Simulation summary

| formula | symmetry | method | result |
|---|---|---|---|
| Ti2MnGeO6 | R3, #146 | r2SCAN+U | elastic stiffness C15 2.5 GPa |
| Sb2P3O12 | R-3, #148 | r2SCAN | elastic stiffness C15 1.2 GPa |
| AlBi2Se2BrCl4 | P-1, #2 | r2SCAN+rVV10 | elastic stiffness C45 0.4 GPa; elastic stiffness C46 -2.0 GPa; elastic stiffness C56 -1.6 GPa |
| Y6P3TeSe2 | C2/m, #12 | r2SCAN | elastic stiffness C11 180 GPa; elastic stiffness C12 27.9 GPa; elastic stiffness C13 35.3 GPa; elastic stiffness C22 153 GPa; elastic stiffness C23 66.5 GPa; elastic stiffness C33 143 GPa |